Computed values

When rhombohedral La4Si2TeS (01-18) (#166) is calculated with r2SCAN+rVV10, the WF is 3.55 eV.
When rhombohedral Zr3EuC2N2 (0001) (#166) is calculated with r2SCAN, the WF is 2.41 eV.
When orthorhombic intermetallic YMg2Au (1 1 2) (#63) is calculated with r2SCAN, the WF is 3.75 eV.
When hexagonal scandium titanium nitride ScTiN2 (10-13) (#194) is calculated with r2SCAN, the WF is 3.54 eV.